DFT results

At the r²SCAN level, trigonal Fe-Rh-Ga compound FeRh3Ga2 [#164] shows a formation energy of -0.61 eV/atom. According to r²SCAN, tetragonal La-Ag-Al compound La6AgAl [#139] has a nearest neighbours (La–Ag) of 3.30 Å, a nearest neighbours (La–Al) of 3.30 Å and a nearest neighbours (La–La) of 3.34 Å. According to r²SCAN, tetragonal Hf-Ti-Ru compound HfTi5Ru4 [#123] has a permittivity at 633 nm (ε1) of 16 and a permittivity at 633 nm (ε2) of 33. According to r²SCAN, Fe3Rh12Ga [P4/mmm] has a resistivity times mean free path along worst axis of 13.8 ×10⁻¹⁶ Ω m² and a spin polarisation of current of 4 %.